Simulation summary

* Cd2Se5Sn2Zn in R3m, no. 160, external pressure of 3 GPa: DFT (r2SCAN) volume change -4.150 %
* ordered Na0.5Li0.5ScS2 in P3m1, no. 156, external pressure of 8 GPa: hybrid DFT (HSE06) volume change -10.50 %
* Ni3Te4 in R-3m, no. 166, external pressure of 20 GPa: DFT (r2SCAN) volume change -16.50 %
* ordered Cd0.375Zn0.625Te in R3m, no. 160, external pressure of 1.5 GPa: DFT (r2SCAN) volume change -3.050 %
* MoNbS4 in R3m, no. 160, external pressure of 1.5 GPa: r2SCAN+D3(BJ) volume change -2.865 %
* Cr7V in I4/mmm, no. 139, external pressure of 6 GPa: DFT (r2SCAN) volume change -2.128 %
* monoclinic benzene (C6H6), external pressure of 2 GPa: HSE06+D3 (remark: doubtful: two programs disagree under rVV10) volume change -13.54 %
* Pt3Ni3GeSi2 in I-4m2, at 8 GPa: DFT (r2SCAN) volume change -3.684 %
* AsCu5Mn in P4/mmm, no. 123, external pressure of 20 GPa: DFT (r2SCAN) volume change -11.76 %
* Ag2Mg3P2S in P4/mmm, no. 123, external pressure of 4 GPa: DFT (r2SCAN) volume change -4.386 %
* infinite-layer nickelate GdNiO2, external pressure of 8 GPa: DFT (PBEsol) volume change -4.164 %
* Mo3Se3Te5V in P3m1, no. 156, external pressure of 6 GPa: r2SCAN+rVV10 volume change -10.21 %
* Sc6TeO12 in R-3, at 4 GPa: hybrid DFT (HSE06) volume change -2.122 %
* ordered BaAu3Si0.5Ge0.5 in P4mm, no. 99, external pressure of 8 GPa: DFT (r2SCAN) volume change -8.623 %
* CHo2N2O2 in P-3m1, no. 164, external pressure of 5 GPa: DFT (PBEsol) volume change -3.600 %
* ordered PbS0.4Se0.2Te0.4 in I4mm, no. 107, external pressure of 0.5 GPa: DFT (r2SCAN) volume change -1.315 %
* C5H8N4O4 in Cc, no. 9, external pressure of 2 GPa: r2SCAN+D3(BJ) volume change -7.675 %
* GeO4W in P4/mmm, no. 123, external pressure of 3 GPa: DFT (r2SCAN) volume change -1.233 %
* S6Se2VW3 in P3m1, no. 156, external pressure of 4 GPa: r2SCAN+D3(BJ) volume change -6.377 %
* Ge3AsO4F3 in R3, at 8 GPa: DFT (r2SCAN) volume change -22.10 %
* ordered SnSi2.5Ge0.5C3 in R3m, no. 160, external pressure of 5 GPa: DFT (r2SCAN) volume change -2.940 %
* AlCu2GaY in I4mm, no. 107, external pressure of 15 GPa: DFT (PBEsol) volume change -10.97 %
* LuAgMo2O8 in P-3m1, at 20 GPa: hybrid DFT (HSE06) volume change -20.51 %
* AlAsGa6Sb6 in R3m, no. 160, external pressure of 4 GPa: DFT (r2SCAN) volume change -6.053 %
* Ti8Ir in I4/mmm, at 8 GPa: DFT (r2SCAN) volume change -5.312 %
* Pt2S6Ti in R-3, no. 148, external pressure of 1.5 GPa: HSE06+D3 volume change -5.359 %
* ordered In0.25Ga0.75S in R3m, no. 160, external pressure of 4 GPa: r2SCAN+D3(BJ) volume change -8.299 %
* Al2Ir3Ta in P4/mmm, no. 123, external pressure of 10 GPa: DFT (r2SCAN) volume change -3.394 %
* phosphorus pentaiodide (PI5) in P4/nmm, no. 129, external pressure of 4 GPa: r2SCAN+D3(BJ) volume change -16.25 %
* Ba2BiN4V in P4mm, no. 99, external pressure of 4 GPa: DFT (r2SCAN) volume change -4.135 %
* Nb4Ti in I4/m, no. 87, external pressure of 6 GPa: DFT (r2SCAN) volume change -3.457 %
* In5N3As2 in I4/mmm, at 9 GPa: DFT (r2SCAN) volume change -9.564 %